Computed values

HSE06@PBE gives CaSnCl4 [P4/nmm] (at 4 GPa) a theoretical lowest direct band-gap energy E_dir of 4.016 eV.
GGA-PBE predicts that Ba2SnO4 [I4/mmm] has a theoretical lowest direct band-gap energy E_dir of 2.731 eV.
GGA-PBE gives HgCd2S3 [#156] (biaxial ε∥ = +1%, (0001) plane) a theoretical lowest direct band-gap energy E_dir of 0.340 eV.
PBE+D3(BJ) gives MgNaP [#186] (+2.25% biaxial strain parallel to (0001), zero out-of-plane strain) a theoretical lowest direct band-gap energy E_dir of 0.960 eV.
r2SCAN0 gives Hg5S4Se [#160] a theoretical lowest direct band-gap energy E_dir of 0.820 eV.
optB88-vdW gives AuLiO [#70] (-2.25% [100] uniaxial strain) (remark: doubtful: it relaxed to a cell whose proportions differ from the given one's by over 8%) a theoretical lowest direct band-gap energy E_dir of 0.615 eV.
GGA-PBEsol predicts that double perovskite InAgCs2F6 (+1.5% [001] uniaxial strain) has a theoretical lowest direct band-gap energy E_dir of 1.838 eV.
GGA-PBE gives CdMg3O4 [#221] a theoretical lowest direct band-gap energy E_dir of 3.161 eV.